Compound  Space group  Method  Result
ZnAlGaSe4  Imma  GAM  mean atomic volume 23.2 Å³ per atom
EuB3O6  C2/c  r2SCAN  N(E) within ~0.4 eV of EF 0.198 states/eV per atom; electron spin polarization in an energy window around EF 88.58 %; max. atomic spin moment ms 5.863 Bohr magnetons